{"formula": "SiO2", "sg": "P42/mnm", "case": "rutile-type structure, uniaxial tension along [001], other stresses relaxed", "xc": "DFT (r2SCAN)", "minimum eigenvalue of the acoustic tensor at 12.5% tensile strain [GPa]": 123.9, "minimum eigenvalue of the acoustic tensor at 15% tensile strain [GPa]": 102.5}
{"formula": "bare AlN(10-10)", "case": "etch step *AlCl2 + Cl2(g) → *AlCl2-Cl + Cl (on 1 Al and 1 N), where Cl is shared with Al (Cl2 splitting its Cl-Cl bond; once the site has reacted with 2 Cl2), 0.93 nm² cell", "xc": "rev-vdW-DF2//r²SCAN+rVV10", "remark": "not checked against measurements; a barrierless path may exist; a higher saddle may lie on the way; a lower path may exist; other bonds change too; the product is barely a minimum; the product isn't quite the equation's; the saddle covers only a later part of the step; the saddle covers only part of the step", "activation energy of the reverse reaction [eV]": 0.00}